Computed values

Calculations on grain-boundary diffusion of S along the (10-13)[1-210] symmetric tilt boundary of hcp Ru with GGA-PBEsol (remark: the same calculation in r2SCAN missed its lab check) yield a Q along [1-210] (formation + migration) of 2.19 eV, a Q along [30-3-2] (formation + migration) of 3.74 eV, an activation energy difference relative to bulk diffusion, along the easiest direction of -1.04 eV and an activation energy in the easiest direction minus the bulk value, plus the segregation energy of -2.40 eV.
Calculations on an Al–Si defect pair (AlHf–SiHf) in ordered Hf0.5Zr0.5O2 (space group Pc) (polar orthorhombic phase, Hf and Zr in alternate (001) planes, charge -1, atom: O with 1 Si at 1.66 Å, 1 Al at 1.88 Å and 1 Zr at 2.28 Å, 1.7 Å from the defect) with PBEsol ΔSCF on r2SCAN geometries (remark: such values missed their lab check) yield a ΔEB(O 1s) relative to the same site in the perfect lattice of 0.82 eV and an O 1s core-level binding energy shift relative to the average over O sites in the perfect crystal of 0.59 eV.
With RPBE//rev-vdW-DF2, we obtain for Ni(iPr-amd)2* → Ni(CH3CH(CH3)NC(CH3)NC(CH3)CH3)(iPr-amd)* + H* on Al/Ni-terminated NiAl(110) precovered with 7.3 CH3 per nm² (1.64 nm² cell, iPr-amd: N,N'-diisopropylacetamidinate) (remark: it binds differently on the clean surface) a ΔEa,app (covered − clean), with gas-phase reference states of 0.42 eV.
With HSE06-D3(BJ)//r2SCAN+rVV10, we obtain for the reaction O-H* + SiH(NMe2)3 → O-SiH(NMe2)2* + HNMe2 (first ligand exchange) on hydroxylated monoclinic HfO2(-111), with 2.3 terminal OH, 2.3 bridging OH and 2.3 H2O per nm² (1.31 nm² cell) (remark: not checked against measurements) an adsorption energy prior to reaction, negative for binding of -1.01 eV, a reaction energy ΔE, separated reactants → separated products of -1.13 eV, a reaction energy for the lowest-energy site found, between separated reactants and separated products of -1.47 eV, a reaction energy ΔE, separated reactants → adsorbed products (before desorption) of -1.74 eV and a ΔE_des of the gaseous product of 0.61 eV.
With HSE, we obtain for a vanadium atom occupying a Si lattice site paired with an interstitial H atom in 4H-silicon carbide (most stable configuration of each charge state) (remark: not checked against measurements) a charge-state transition level (+/0) referenced to the VBM of 1.26 eV, a ∂(ε(+1/0) − E_VBM)/∂P of 5 meV/GPa and a pressure coefficient of EC − ε(+1/0) of -2 meV/GPa.
Calculations on a Fe–Be defect pair (Fe_{Ga}–Be_{i}) in wurtzite gallium nitride (space group P6_3mc) (charge state 0, Cs symmetry) with RPBE at r2SCAN's lattice yield an interatomic distance d_Be–N from the defect Be, averaged over 2 adjacent N atoms of 1.623 angstrom.
With RPBE on r2SCAN geometries, we obtain for V dopant at an Zr lattice site, cation-plane coherent TB on (111), in cubic zirconium nitride (ZrN) (space group Fm-3m) (remark: not checked against measurements; this method finds another magnetic state) a segregation energy at the site closest to the fault plane (negative = bound) of 0.467 eV and a minimum segregation energy among sites near the fault, negative if attractive of 0.027 eV.
With r2SCAN+rVV10, we obtain for the band of the bend of NH bonded to two Si (the 4th highest in wavenumber of 4 such; one mode per cell) at the reacting site after the step N-H* + SiCl4 → N-SiCl3* + HCl on β-Si3N4(0001) with surface densities of 6.0 nm⁻² for NH2 and 6.0 nm⁻² for NH (1.5 nm² surface cell) (remark: such values missed their lab check in r2SCAN+rVV10; the product may have lower forms) a harmonic vibrational wavenumber ν̃ of 942 cm⁻¹ and a harmonic vibrational frequency upon H-to-D isotopic substitution of 678 cm⁻¹.
With PBEsol on rescaled r2SCAN geometries, we obtain for (111) cleavage of cubic Ir3Ta (space group Pm-3m) (AuCu₃-type structure, d = 2.25 Å at the cleavage plane, both halves Ir+Ta-terminated) (remark: not checked against measurements) a relaxed W_sep (1×1 cell, total for the two surfaces) of 6.09 J/m^2, an unrelaxed work of separation (both surfaces combined) of 6.32 J/m^2 and a maximum traction under rigid separation (estimated at the r2SCAN peak-traction opening) of 46.4 GPa.
With LAK on r2SCAN geometries, we obtain for an O atom (bonded to 1 In and 3 Zn; 3.51 Å from the defect) at an O vacancy (charge +2; the missing O was bonded to 4 Zn; nearest metals Zn at 1.9 Å, Zn at 2.0 Å, Zn at 2.2 Å, Zn at 2.5 Å and Zn at 3.4 Å) in amorphous indium gallium zinc oxide with an atomic ratio of In:Ga:Zn = 1:1:4 (remark: such values missed their lab check; a learned potential made the glass; includes a lasting rearrangement of the glass) a NQCC C_Q for ¹⁷O of 2.09 MHz.
With r2SCAN+rVV10, we obtain for a C atom (bonded to 3 H and Al; one of 2 alike) of intact adsorbed AlMe2Cl on hydroxylated (001) surface of anatase TiO2 with 4.7 terminal OH groups per nm² (areal coverage of 0.78 per square nanometer) (remark: the real surface's full reconstruction is left out; at best metastable, as a reacted form is lower) a length of the shortest carbon–hydrogen bond of 1.09 angstrom, a length of the longest carbon–hydrogen bond of 1.10 angstrom, a C–Al bond length of 1.96 angstrom and a height z (z = 0 at the top heavy atom of the adsorbate-free surface) of 2.7 angstrom.
Calculations on crystalline Si3Ge (P-4m2) with 7.5×10²⁰ cm⁻³ of Be impurities at 6.25% Ge-site occupancy (ordered alloy supercell, periodic charge-neutral doping, pristine r2SCAN lattice constants, SOC not included) with HSE06 on r2SCAN geometries (remark: not checked against measurements) yield a Fermi level position below the valence band maximum of 0.425 eV and an EC − EF of 1.207 eV.